Computed values

* YSc$_4$N$_5$ (100) (C2/m, monoclinic), d$_{slab}$ = 9.3 Å: r2SCAN meta-GGA average nearest-neighbor distance 2.103 angstrom, slab thickness between the outermost nuclei 7.898 angstrom, smallest interatomic separation 2.017 angstrom
* alpha-Co (P6$_3$/mmc, hexagonal), substitutional hafnium dopant (Hf$_{Co}$), 1-in-36 replacement: r2SCAN meta-GGA (remark: doubtful) total magnetization of the cell 59.49 μ_B